Calculated properties

Task: estimate the HISS + transition-state theory with r2SCAN prefactors result for oxygen vacancy in amorphous indium–gallium–zinc oxide (In:Ga:Zn atomic ratio 1:2:1) (171-atom supercell, sample 1) (remark: a learned potential made the glass; not checked against measurements).
Answer: log10 of the defect's diffusivity in cm²/s (at 100 °C, Fermi level at the conduction band minimum, with trapping at charge 0) -24.5, log10 of the defect's diffusivity in cm²/s (at 200 °C, Fermi level at the conduction band minimum, with trapping at charge 0) -19.3, log10 of the defect's diffusivity in cm²/s (at 300 °C, Fermi level at the conduction band minimum, with trapping at charge 0) -16.0 and log10 of the defect's diffusivity in cm²/s (at 400 °C, Fermi level at the conduction band minimum, with trapping at charge 0) -13.6

Q: What does PBE0-D3(BJ)//ωB97X-D3(BJ) give for the F⁻ + YF2⁺ ion-pair channel of gas-phase YF3 under electron impact (remark: not checked against measurements)?
A: The thermochemical threshold energy at 0 K is 9.78 eV.

Q: What does B2GP-PLYP-D3(BJ)//ωB97X-D3(BJ) give for gaseous CoClBr⁺ (quintet, cation of: bromochlorocobalt) (remark: the triplet is spin-contaminated, so the true gap may differ much)?
A: The electronic energy of the triplet relative to the quintet is 0.21 eV.

Task: estimate the transition-state theory on r2SCAN+rVV10 result for the etch step (*Si)2(*SiH)Si(OH) + HCl(g) → (*Si)2(*SiH)SiCl + H2O(g) (HCl replacing OH) on Si(100)-(2×1) slab, one OH plus one H per dimer, every OH on the same row side (A = 1.18 nm² per surface cell) (remark: this method missed its lab check on barriers).
Answer: log10 of the rate of crossing the barrier in s⁻¹ (from the gas at 1 Torr, per free site, 25 °C) -1.3, log10 of the rate of crossing the barrier in s⁻¹ (from the gas at 1 Torr, per free site, 250 °C) 0.1, log10 of the rate of crossing the barrier in s⁻¹ (from the gas at 1 Torr, per free site, 600 °C) 1.0, log10 of the rate constant of crossing the barrier in s⁻¹ (from the adsorbed state, 25 °C) 0.7, log10 of the rate constant of crossing the barrier in s⁻¹ (from the adsorbed state, 250 °C) 5.7 and log10 of the rate constant of crossing the barrier in s⁻¹ (from the adsorbed state, 600 °C) 8.3

Q: What does scalar-relativistic r2SCAN give for the Mg–Ta pair (neutral atoms, isolated) (lowest-energy state found, with respect to the isolated atoms) (remark: not checked against measurements)?
A: The interaction energy (0.25 Å apart) is 8333.7 eV, the interaction energy (0.3 Å apart) is 5293.7 eV, the interaction energy (0.35 Å apart) is 3518.7 eV, the interaction energy (0.4 Å apart) is 2439.9 eV, the interaction energy (0.45 Å apart) is 1743.2 eV and the interaction energy (0.5 Å apart) is 1266.3 eV.

Task: estimate the transition-state theory on rev-vdW-DF2//r2SCAN+rVV10 result for the reaction HfCp(NMe2)3 → C11H22HfN3* + H* (by C-H scission; HfCp(NMe2)3 = (cyclopentadienyl)tris(dimethylamido)hafnium) at a full inhibitor layer of trimethylamine (bound by NMe3 → C3H8N* + ½ H2; 3.4 per nm²), less one molecule per cell, on bare W(110) (1.48 nm² cell, gas at 10 Pa) (remark: not checked against measurements; assumes that the H is carried off; with estimated vibrations).
Answer: log10 of the net rate per site in s⁻¹, ignoring competing reactions (150 °C) -6.4, log10 of the net rate per site in s⁻¹, ignoring competing reactions (250 °C) -6.5 and log10 of the net rate per site in s⁻¹, ignoring competing reactions (350 °C) -6.6

Task: estimate the r2SCAN+rVV10 result for pseudomorphic platinum on aluminum (110) (remark: this method missed its lab check on wetting; the first layer mixes with or tears the substrate; includes a change of the substrate itself).
Answer: energy per atom to add monolayer 1 from the unstrained bulk metal (negative if it wets) -2.12 eV, change in surface energy from the first monolayer, against the bulk metal -3.01 J/m² and binding energy per atom of the first monolayer against free atoms (positive if bound) 8.23 eV

Task: estimate the optB88-vdW//rev-vdW-DF2 result for the reaction of Mo(PF3)6 gas with 9 N2H4 gas to form solid molybdenum, 9 N2(g), 6 PH3(g) and 18 HF(g) (remark: this method missed its lab check, putting depositions too far uphill).
Answer: electronic reaction energy 9.37 eV, reaction free energy with each gas at 1 bar (200 °C) -10.02 eV, reaction free energy with each gas at 1 bar (300 °C) -13.39 eV and reaction free energy with each gas at 1 bar (400 °C) -16.78 eV

Q: What does ωB97M-V//ωB97X-D3(BJ) give for the gas-phase dissociation Ta(NtBu)Cl3⁺ → TaCl3 + NtBu⁺ (rearranged) (remark: not checked against measurements; a ground state's spin is unsure; spin-contaminated)?
A: The dissociation energy at 0 K is 2.95 eV.

Q: What does rev-vdW-DF2 give for ScCp adsorbed on Al/Sc-terminated Al3Sc(111)?
A: The net Bader charge on the adsorbate is 0.76 e, the work function change on adsorption (one adsorbate per 1.16 nm²) is -0.60 eV and the highest harmonic wavenumber of the adsorbate is 3138 cm-1.

Q: What does transition-state theory on HSE06-D3(BJ)//r2SCAN+rVV10 give for the reaction [C4H11O3Si]* + Mo(CO)6 → [C4H11O3Si]Mo(CO)5* + CO at a full inhibitor layer of butyltrihydroxysilane (bound by Si(nBu)(OH)3 + NH2* → SiC4H11O3* + NH3; 3.4 per nm²), less one molecule per cell, on a-Si3N4 with 4.3 NH2/nm² and 4.3 NH/nm² (1.16 nm² slab cell, gas phase at 10 Pa) (remark: not checked against measurements; an unconfirmed saddle; its edge-sharing tetrahedra may be unusually reactive; one patch of a glass that a learned potential made; the reference layer relaxed to a lower form; the separated products may be too high; the slab has a lower form; with estimated vibrations)?
A: The log10 of the net rate per site in s⁻¹, ignoring competing reactions (150 °C) is -9.6, the log10 of the net rate per site in s⁻¹, ignoring competing reactions (250 °C) is -7.9 and the log10 of the net rate per site in s⁻¹, ignoring competing reactions (350 °C) is -6.8.

Task: estimate the r2SCAN + Landauer transport result for Mn substituting for Cu at the (211) twin boundary in θ-CuAl2 (areal solute density 1.36 atoms/nm²) (remark: this method missed its lab check on pure metals' clean boundaries; may include another fault beside the boundary; what a magnetic solute adds depends strongly on the functional; the functionals differ on the solute's moment; may not be converged).
Answer: specific resistance of one spin channel alone (spin up) 1.94 fΩ m² and specific resistance of one spin channel alone (spin down) 2.04 fΩ m²

Q: What does transition-state theory on r2SCAN+rVV10 give for the reaction O-H* + SiH2(NEt2)2 → O-SiH(NEt2)2* + H2 (first ligand exchange) on OH-terminated amorphous SiO2 (4.1 OH nm⁻²) (lateral cell size 1.45 nm²) (remark: this method missed its lab check on barriers; one patch of a glass that a learned potential made)?
A: The log10 of the rate constant of crossing the barrier in s⁻¹ (from the adsorbed state, 100 °C) is -5.3, the log10 of the rate constant of crossing the barrier in s⁻¹ (from the adsorbed state, 200 °C) is -1.6, the log10 of the rate constant of crossing the barrier in s⁻¹ (from the adsorbed state, 300 °C) is 0.8 and the log10 of the rate constant of crossing the barrier in s⁻¹ (from the adsorbed state, 400 °C) is 2.5.

Task: estimate the DFT-r2SCAN result for N in an interstitial position paired with a Si-for-Hf substitution (N_i–Si_Hf) in baddeleyite-type HfO2 (charge +1, C1 symmetry, local vibrational mode: the 2nd highest of 4, mainly a stretch of O-Si) (remark: its lab check passed, but had no case like this).
Answer: harmonic wavenumber 974 cm-1, harmonic wavenumber (³⁰Si in place of ²⁸Si at the defect's Si) 963 cm-1 and harmonic wavenumber (¹⁸O in place of ¹⁶O at an O 1.62 Å from the defect's Si) 951 cm-1

Q: What does B2GP-PLYP-D3(BJ)//ωB97X-D3(BJ) give for gaseous ZnCl(iPr-amd) (name: chloro(N,N'-diisopropylacetamidinato)zinc) (remark: not checked against measurements)?
A: The vertical ionization energy is 7.88 eV, the adiabatic ionization energy is 7.66 eV, the adiabatic electron affinity is 0.11 eV and the anion vertical detachment energy is 1.37 eV.

Q: What does r2SCAN (VASP) give for Al on B's site at the coherent twin boundary on (111) in BAs (F-43m) (a rotation twin, charge 0, relative to its site in the bulk) (remark: not checked against measurements)?
A: The site energy (1.1 Å from the fault's middle towards the anion face, in hexagonal stacking) is -0.079 eV, the site energy (1.7 Å from the fault's middle towards the cation face, in cubic stacking) is -0.079 eV, the site energy (3.8 Å from the fault's middle towards the anion face, in cubic stacking) is 0.012 eV, the site energy (4.5 Å from the fault's middle towards the cation face, in cubic stacking) is 0.005 eV and the site energy (6.6 Å from the fault's middle towards the anion face, in cubic stacking) is 0.000 eV.

Task: estimate the PBE0-D3(BJ) result for the gas-phase reaction Sn(iPr)(NMe2)3 + H2O → Sn(iPr)(NMe2)2(OH) + HNMe2 (remark: not checked against measurements).
Answer: reaction enthalpy at 298 K -25.9 kJ/mol and reaction entropy at 298 K and 1 bar 37 J/(mol K)

Q: What does PBE0-D3(BJ) give for gaseous WCl(NMe2)5?
A: The W-Cl distance (centre to ligand) is 2.477 Å, the shortest W-N distance (centre to ligand) is 1.969 Å, the longest W-N distance (centre to ligand) is 2.006 Å, the intrinsic atomic orbital charge on the central W is 1.58 e and the Bader charge on the central W is 2.71 e.

Task: estimate the RPBE on r2SCAN geometries result for vacancy-mediated migration of Na in WC (P-6m2) (substitutional on the W site, paired with V_W) (remark: not checked against measurements; may not be converged with the cell's size).
Answer: solute-vacancy binding energy (positive if they attract) 1.11 eV

Task: estimate the ωB97M-V//ωB97X-D3(BJ) result for dissociative electron ionisation of an isolated SnH3(SH) molecule into SnH3⁺, neutral SH and 2 outgoing electrons (remark: not checked against measurements).
Answer: thermochemical threshold energy at 0 K 10.66 eV

Q: What does ωB97M-V//PBE0-D3(BJ) give for gaseous IrCp(CO)(thf) (thf: tetrahydrofuran)?
A: The ground-state spin multiplicity is 1.

Task: estimate the ωB97M-V/SMD//B3LYP-D4 with no outer waters result for the solution-phase equilibrium C3H6NO2⁻ + [Zn(H2O)6]²⁺ ⇌ [Zn(C3H6NO2)(H2O)4]⁺ + 2 H2O (solvent: water) (ligand, in any protonation state: β-alaninate) (remark: this method missed its lab check; the method's mean absolute error on like measurements is 8.1 log units).
Answer: log10 of the binding constant at 25 °C 12.6 and standard Gibbs energy of reaction at 25 °C -71.7 kJ/mol

Task: estimate the DFT-r2SCAN result for C_O in a stack of (001)-oriented m-HfO2 between (001)-oriented TaN electrodes (site coordinated to 2 Hf and 1 Ta, 2.2 Å from the electrode's surface plane at interface 1, 7.5×10¹³ cm⁻²) (remark: one site in one model; not checked against measurements).
Answer: formation energy at the electrode's Fermi level (against graphite and O2 molecules) 5.13 eV

Q: What does DFT-PBEsol give for ruthenium as a solute on the (111) face of Cu (Fm-3m) (Ru dopant occupying a surface Cu lattice site in the middle of the terrace, one dopant per 7.6 Å step length, non-reconstructed (332) vicinal slab, 11.7 Å terraces, close-packed B-step with a triangular microfacet)?
A: The height above the unrelaxed terrace is -0.06 Å and the shortest Ru-Cu distance is 2.50 Å.